* amorphous SiO2 with 4.1 OH/nm², bis(ethylcyclopentadienyl)ruthenium adsorbed on a full inhibitor layer of CF3COOH (bound by CF3COOH + OH* → C2O2F3* + H2O; 3.4 per nm²), 1.45 nm² cell: HSE06-D3(BJ)//r²SCAN+rVV10 (remark: not checked against measurements; crowded by its periodic images; one patch of a glass that a learned potential made; the slab has a lower form) adsorption energy for molecular (undissociated) adsorption, negative if favorable -0.68 eV
* amorphous HfO2 with 6.7 OH per nm², bis(cyclopentadienyl)dimethylhafnium adsorbed on a full inhibitor layer of acetic acid (bound by AcOH + OH* → C2H3O2* + H2O; 6.7 per nm²), 1.19 nm² cell: r²SCAN+rVV10 (remark: not checked against measurements; one patch of a glass that a learned potential made) adsorption energy for molecular (undissociated) adsorption, negative if favorable -0.82 eV
* bare TiN(100) surface, hexafluoroacetylacetone (enol) adsorbed, 1.16 nm² cell: r²SCAN+rVV10 (remark: not checked against measurements) adsorption energy for molecular (undissociated) adsorption, negative if favorable -3.35 eV
* a-Si3N4 with 4.3 NH2/nm² and 4.3 NH/nm², MoO2Cl2 adsorbed on a full inhibitor layer of butanoic acid (bound by nPrCOOH + NH2* → C4H7O2* + NH3; 4.3 per nm²), less one molecule per cell,, 1.16 nm² cell: r²SCAN+rVV10 (remark: not checked against measurements; one patch of a glass that a learned potential made; the slab has a lower form) adsorption energy for molecular (undissociated) adsorption, negative if favorable -0.86 eV
* pristine C54-TiSi2(001), H2 adsorbed, 1.57 nm² cell: optB88-vdW//r²SCAN+rVV10 (remark: not checked against measurements; the slab has a lower form) adsorption energy for molecular (undissociated) adsorption, negative if favorable -0.37 eV
* bare Ru(0001) slab, tricarbonyl(trimethylenemethane)ruthenium adsorbed on a full inhibitor layer of trimethylamine (bound by NMe3 → C3H8N* + ½ H2; 3.2 per nm²), 1.57 nm² cell: rev-vdW-DF2//r²SCAN+rVV10 (remark: not checked against measurements; it binds more strongly between the inhibitors) adsorption energy for molecular (undissociated) adsorption, negative if favorable -0.58 eV
* bare W(110) slab, AlCl3 adsorbed on a full inhibitor layer of butanethiol (bound by BuSH → C4H9* + S* + ½ H2; 2.7 per nm²), 1.48 nm² cell: r²SCAN+rVV10 (remark: not checked against measurements; the inhibitors move aside, over an unknown barrier) adsorption energy for molecular (undissociated) adsorption, negative if favorable -1.85 eV
* amorphous Al2O3 with 7.2 OH per nm², MoCl5 adsorbed on a full inhibitor layer of dichlorodimethylsilane (bound by SiMe2Cl2 + H* → SiC2H6Cl* + HCl; 3.6 per nm²), 1.11 nm² cell: rev-vdW-DF2//r²SCAN+rVV10 (remark: not checked against measurements; one patch of a glass that a learned potential made; the slab has a lower form) adsorption energy for molecular (undissociated) adsorption, negative if favorable -0.47 eV
* bare Cu(111), H2 adsorbed on a full inhibitor layer of methanesulfonic acid (bound by MeSO3H → CH3SO3* + ½ H2; 5.4 per nm²), 1.48 nm² cell: r²SCAN+rVV10 (remark: this method missed its lab check on layers' densities and losses) adsorption energy for molecular (undissociated) adsorption, negative if favorable -0.01 eV